{"formula": "CdSb₂SnTeZn", "sg": "P3m1", "xc": "r2SCAN+rVV10", "shear modulus [GPa]": 19, "Young's modulus [GPa]": 51}
{"formula": "Ni₂P₂O₆·10H₂O", "sg": "Cm", "xc": "r2SCAN+rVV10", "shear modulus [GPa]": 14, "Young's modulus [GPa]": 39}
{"formula": "As₄Ba₂CdFe₃", "sg": "P4/nmm", "xc": "DFT (PBEsol)", "shear modulus [GPa]": 44, "Young's modulus [GPa]": 110}
{"formula": "I₆N₄O₅Y₄Zr₄", "sg": "P-4m2", "xc": "r2SCAN+rVV10", "shear modulus [GPa]": 26, "Young's modulus [GPa]": 65}
{"formula": "Co₄Cr₂P₃", "sg": "Pm", "xc": "r2SCAN meta-GGA", "shear modulus [GPa]": 112, "Young's modulus [GPa]": 282}
{"formula": "Cd₃Se₄Zn", "sg": "P-43m", "xc": "r2SCAN+rVV10", "shear modulus [GPa]": 17, "Young's modulus [GPa]": 47}
{"formula": "BaMg5Bi4", "sg": "P-3m1", "xc": "r2SCAN+rVV10", "shear modulus [GPa]": 18, "Young's modulus [GPa]": 48}
{"formula": "Fe₄NaSb₁₂", "sg": "P1", "xc": "r2SCAN meta-GGA", "shear modulus [GPa]": 22, "Young's modulus [GPa]": 56}
{"formula": "Fe₈Hf₃Ta", "sg": "P3m1", "xc": "r2SCAN meta-GGA", "shear modulus [GPa]": 96, "Young's modulus [GPa]": 238}
{"formula": "P4S10", "sg": "Cc", "xc": "r2SCAN+D4", "shear modulus [GPa]": 3, "Young's modulus [GPa]": 7}
{"formula": "AgF₆FeRb", "sg": "Cccm", "xc": "r2SCAN+U", "shear modulus [GPa]": 28, "Young's modulus [GPa]": 73}
{"formula": "IrO₆Ru₂", "sg": "P4₂/mnm", "xc": "r2SCAN meta-GGA", "shear modulus [GPa]": 110, "Young's modulus [GPa]": 290}
{"formula": "LiCr2Re2F15", "sg": "P6322", "xc": "r2SCAN+U", "shear modulus [GPa]": 25, "Young's modulus [GPa]": 59}
{"formula": "C₆CrGa₅Ta₁₂", "sg": "P-62m", "xc": "DFT (PBEsol)", "shear modulus [GPa]": 124, "Young's modulus [GPa]": 311}
{"formula": "V3O4", "sg": "I41/amd", "xc": "r2SCAN+U", "shear modulus [GPa]": 62, "Young's modulus [GPa]": 167}
{"formula": "Mn2GaGe", "sg": "I4/mmm", "xc": "r2SCAN meta-GGA", "shear modulus [GPa]": 35, "Young's modulus [GPa]": 91}